Calculated properties

Formula & System & Method & Remark & Work function difference (coated minus uncoated) [eV] \\
\hline
bare Cu(111) surface & ordered monolayer of the thiol C4H10S (R-SH → RS* + ½ H2, R = butyl), 4.55 molecules per square nanometre, with 1 in the computational cell & BEEF-vdW on rev-vdW-DF2 geometries & this kind of calculation missed its lab check; without the metal adatoms that real thiolates bind; such changes were mostly too negative & -1.02 \\